According to r2SCAN meta-GGA, TiHgS2 (R-3m) (on the lattice of ZrHgS2) has a mean nearest-neighbour distance of 2.782 Å and a mean bond length between the Ti site and its 6 nearest neighbours of 2.489 Å.
At the DFT (PBEsol) level, Al2O3 (Pbca, no. 61) shows a static dielectric constant of 11.3. Measurements on Al2O3 (α, R-3c) find a static permittivity of 9.6 (at 1 MHz).